First-principles data

LAK on r2SCAN geometries predicts that an O atom (bonded to 2 In, 1 Ga and 1 Zn; 2.90 Å from the defect) at an O vacancy holding two H (charge +2; as one H on metal and a hydroxyl; the missing O was bonded to 2 In, 1 Ga and 1 Zn; nearest metals Zn at 1.9 Å, In at 2.2 Å, Ga at 2.4 Å, In at 2.6 Å and Zn at 3.2 Å) in a-In–Ga–Zn–O with cation ratio In:Ga:Zn = 2:1:2 (remark: such values missed their lab check; a learned potential made the glass) has a quadrupole coupling C_Q of ¹⁷O of -1.88 MHz.
LC-ωPBE-D3(BJ)/SMD//B3LYP-D4 gives the aqueous cleavage of the Hf-N bond of Hf(OH)3-NHHf(OH)3 (a cluster model of the oxidised surface of a nitride of Hf) by HF (3 further explicit waters, etchant at 1 mol/L, a path on which the metal first binds the new group) (remark: this method missed its lab check; rough, as its top isn't a saddle; the metal has fewer neighbors than in many solids, so may react far more easily than its film; the metal may hold too few waters; ωB97M-V's barriers on metals are below measured ones; forms with a further bridge, which can be much lower, were left out) a Gibbs energy barrier at 25 °C (largest rise from the reactants or any minimum reached first) of 47.0 kJ/mol and a log10 of the Eyring rate per bond in s⁻¹ (25 °C, 1 mol/L of etchant) of 4.6.
LAK on r2SCAN geometries gives an O atom (neighbours Ga at 1.85 Å (which has 4 O), Ga at 1.93 Å (5 O), Ga at 1.99 Å (5 O); 1.76 Å from the defect) at an O vacancy (charge +1; the missing O was bonded to 3 Ga; nearest metals Ga at 1.5 Å, Ga at 2.4 Å, Ga at 2.7 Å, Ga at 2.8 Å and Ga at 3.1 Å) in amorphous In-Ga oxide (In:Ga = 1:5) (remark: a learned potential made the glass; it may ionize in a larger cell; this form is never the stable one in HSE06) a net s spin on the atom (in its PAW sphere) of 0.007 electrons and a net p spin on the atom (in its PAW sphere) of 0.035 electrons.
ωB97M-V//ωB97X-D3(BJ) predicts that the gas-phase dissociative ionization e⁻ + EtPO3H2 → CH3CHP(O)(OH)2⁺ (rearranged) + H + 2 e⁻ (parent molecule: ethylphosphonic acid) (remark: not checked against measurements) has a thermochemical threshold energy at 0 K of 10.51 eV.
r2SCAN+rVV10//rev-vdW-DF2 predicts that HCl adsorbed on Al-terminated theta-CuAl2(001) (remark: the same calculation in rev-vdW-DF2 missed its lab check on binding energies; some starts fell apart, so it may be short-lived) has a harmonic free energy of adsorption at 10 Pa (200 °C) of 0.74 eV, a harmonic free energy of adsorption at 10 Pa (300 °C) of 0.93 eV and a harmonic free energy of adsorption at 10 Pa (400 °C) of 1.13 eV.
rev-vdW-DF2 predicts that CO2 adsorbed on Si-terminated hexagonal MoSi2(10-11) (remark: this method missed its lab check) has an adsorption energy (negative if bound) of -0.63 eV and a formation energy (against H2O(g), CH4(g) and H2(g)) of 1.35 eV.
r2SCAN meta-GGA predicts that a Ga atom (with a share of the trapped electrons; neighbours O at 1.86, 1.91 and 1.93 Å; nearest metal Zn at 2.54 Å; 1.45 Å from the defect) at an O vacancy (charge 0; the missing O was bonded to 1 In, 1 Ga and 2 Zn; nearest metals Ga at 1.5 Å, Zn at 1.5 Å, In at 2.2 Å, Zn at 2.5 Å and Zn at 3.6 Å) in amorphous InGaZnO4 (cooled at 3 K/ps) (remark: such values missed their lab check; a learned potential made the glass; the sign means little, as η is near 1) has a quadrupole coupling C_Q of ⁷¹Ga of -20.8 MHz and a field-gradient asymmetry η of 0.95.
HSE06 on r2SCAN geometries (VASP) gives interstitial O atom at an intrinsic stacking fault (ISF) on (111) in Si (Fd-3m, cubic) (q = 0, with respect to the lowest-energy site in the bulk) (remark: not checked against measurements) a site energy (0.0 Å from the fault's middle, beside 2 Si) of -0.010 eV.
HSE06 on r2SCAN geometries predicts that a Zn atom (neighbours O at 1.92, 1.93 and 2.04 Å; nearest metal In at 2.88 Å; 1.83 Å from the defect) at an O vacancy (charge +1; the missing O was bonded to 3 In and 1 Zn; nearest metals Zn at 1.8 Å, In at 2.3 Å, In at 2.5 Å, In at 2.8 Å and In at 2.9 Å) in a-In–Ga–Zn–O with cation ratio In:Ga:Zn = 5:1:6 (remark: not checked against measurements; a learned potential made the glass; it may ionize in a larger cell; the isotropic part lacks core polarization; this form is never the stable one in HSE06) has an isotropic ⁶⁷Zn hyperfine coupling of 215 MHz, a principal ⁶⁷Zn hyperfine value (smallest in size) of 206 MHz, a principal ⁶⁷Zn hyperfine value (middle in size) of 208 MHz and a principal ⁶⁷Zn hyperfine value (largest in size) of 230 MHz.
a mean-field microkinetic model on r2SCAN+rVV10//rev-vdW-DF2 (worse than guessing on published processes) gives thermal ALD of Ir on Ir(111) from Ir(EtCp)(CO)2, then H2O2 (doses: 10 Pa for 2 s then 100 Pa for 10 s, with 5 s purges) (remark: this model missed its lab check; the precursor already loosens a ligand as it lands; the model has no sink for the precursor's carbon, so any that stays limits growth; self-limited growth; may be a numerical spike) a net Ir growth per cycle (400 °C) of 17 atoms/nm².
r2SCAN + T-matrix and Boltzmann transport gives a H_i center in wurtzite ZnO (P6_3mc, hexagonal) (charge state +1, free-carrier scattering neglected, defect concentration 1 × 10²⁰ cm⁻³) (remark: this method missed its lab check on dopants that give free carriers; the defect's scattering is probably a little low; rough, as an atom is too loosely held to be harmonic) a mean phonon-defect scattering rate from the force-constant change alone (1.5 THz) of 150 ns⁻¹, a mean phonon-defect scattering rate from the force-constant change alone (2 THz) of 74 ns⁻¹, a mean phonon-defect scattering rate from the force-constant change alone (3 THz) of 56 ns⁻¹ and a mean phonon-defect scattering rate from the force-constant change alone (4 THz) of 53 ns⁻¹.
DD-PBE0 on HSE06 geometries predicts that a vacancy of Ga next to interstitial F in wurtzite GaN (P63mc) (charge -1, spin 1/2, about C1 symmetry, nucleus: Ga with 4 N at 1.94 to 1.95 Å, 4.69 Å from the atom with the most spin) (remark: rough, as it's sensitive to the k-mesh; the isotropic part lacks core polarization) has an isotropic ⁶⁹Ga hyperfine coupling a of 10.3 MHz and an axial ⁶⁹Ga hyperfine coupling b (A∥ = a + 2b) of 2.15 MHz.
RPBE gives the Σ9 (221)[1-10] symmetric tilt grain boundary in bcc Ta (remark: not checked against measurements; the work of separation may be too high; may not be converged; may depend on the cell's size) a work of separation of 3.78 J/m².
rev-vdW-DF2 predicts that SiHI(ads) → SiI(ads) + H(ads) on Ni-terminated δ-Ni2Si(100) (axes b < a < c) has a Si-H distance in the transition state (breaking bond) of 2.02 Å, a magnitude of the transition state's imaginary frequency (rigid slab) of 444 cm-1, a net Bader charge on the adsorbate in the transition state of 0.00 e and a zero-point correction to the forward barrier of -0.07 eV.
B2GP-PLYP-D3(BJ)//ωB97X-D3(BJ) gives the electron-attachment-induced fragmentation of vapor-phase SiHFI into SiFI⁻ and neutral H (remark: not checked against measurements) a thermochemical threshold energy at 0 K of 0.80 eV.
PBEsol on rescaled r2SCAN geometries (VASP) gives Pd_Sc at the (111) CTB in ScAl3 (Pm-3m, cubic) (reflection twin, referenced to its site in the bulk) (remark: not checked against measurements; the reference site may not be converged; a lower structure may be missing) a site energy (0.0 Å from the fault's middle, beside 12 Al) of -0.062 eV and a site energy (2.3 Å from the fault's middle, beside 12 Al) of -0.235 eV.